Crystal  Symmetry  System  Functional  Result
AlInAs2  Ima2  neutral aluminum monovacancy (site 2 of 2), 32-atom cell, from the pure elements  MACE-MPA-0 (machine-learned potential)  defect formation energy 2.58 eV
Ga5AlIn2  Fmmm  mercury incorporated on the gallium sublattice (12-fold site), 20% Hg  DFT (LDA)  electronic density of states near the Fermi level (within about 0.4 eV) 0.403 states/eV per atom